Calculated properties

- Al3Ti4Zr6Sb3 in P-62m: r2SCAN max. atomic moment 0.38 μB, μ_0M 0.00 T, magnitude of the spin polarisation P at the Fermi energy 0.00 %, min(E_non-FM) − E_FM -7 meV per magnetic atom
- Bi2Ba4O in I4mm, substitutional tellurium on the bismuth site (Te(Bi)): a hydrogen-like model (on r²SCAN+rVV10's band mass) (remark: a hydrogen-like estimate) E_C − E_D (HSE06) 0.01 eV, distance of the deepest charge transition level from the closer band edge, calculated with HSE06 0.01 eV
- Sc4CN in P2/m, (100) surface plane: r2SCAN E_surf 1.17 J/m2
- Al2ZnGeN4 in I-42m: r2SCAN density ρ 4.73 g/cm^3, signed distance to the hull of all other phases (positive above) 9 meV per atom, atomization energy per atom 4.93 eV atom⁻¹
- Tl2F3 in C2/m: r2SCAN net magnetic moment μ 0.00 μB per atom
- InSc3O in Pm-3m: r2SCAN density ρ 5.06 g/cm^3, signed distance to the hull of all other phases (positive above) -25 meV per atom, atomization energy per atom 5.08 eV atom⁻¹, electronic density of states at the Fermi level N(E_F) 0.65 per eV per atom
- hexagonal GaInO3: r²SCAN (on a learned potential's structures, which DFT didn't relax again where its forces were small, with any size correction from that potential's own relaxations) interstitial Cu migration barrier along the lowest-energy path 0.205 eV
- Pd7In in I4/mmm: r2SCAN density ρ 11.57 g/cm^3, signed distance to the hull of all other phases (positive above) 9 meV per atom, atomization energy per atom 4.14 eV atom⁻¹, electronic density of states at the Fermi level N(E_F) 1.21 per eV per atom
- AgZn2AlSe4 in I-4: G0W0 from r²SCAN (with r²SCAN's spin-orbit coupling added) calculated direct bandgap E_g,dir (G0W0 with SOC) 2.31 eV, calculated difference between the direct and fundamental band gaps (G0W0+SOC) 0.00 eV
- ZrHf5N5 in C2/m, nickel interstitial defect (Ni(i)): r2SCAN single-atom nickel binding energy in the host -1.17 eV, volume occupied by a single inserted Ni atom 10.7 Å3, Ni-induced change in net cell magnetic moment (one atom added) 0.00 μB
- BiZrCa in P4/nmm: r²SCAN+rVV10 E_form -0.73 eV atom⁻¹
- ScSbO3 in R3m: r²SCAN+rVV10 density ρ 4.90 g/cm^3, signed distance to the hull of all other phases (positive above) 72 meV per atom, atomization energy per atom 5.70 eV atom⁻¹
- Nb3AsTe3 in P63/m: r2SCAN elongation of the equilibrium morphology 1, flatness of the Wulff construction 1.01, surface area fraction of the dominant form on the equilibrium crystal shape 78 %, area-averaged γ of the equilibrium crystal shape (ECS) 0.669 J/m2, 5 nm particle formation energy -0.504 eV atom⁻¹, sphericity Ψ of the equilibrium particle shape 0.93
- PrB12 in Fm-3m, (210) surface plane: r2SCAN E_surf 2.72 J/m2
- Cu5Sc in F-43m: r2SCAN density ρ 7.62 g/cm^3, signed distance to the hull of all other phases (positive above) -3 meV per atom, atomization energy per atom 4.08 eV atom⁻¹, electronic density of states at the Fermi level N(E_F) 0.58 per eV per atom
- LiGeSbTe3 in P3m1: G0W0 from r²SCAN quasi-particle gap from single-shot GW 1.11 eV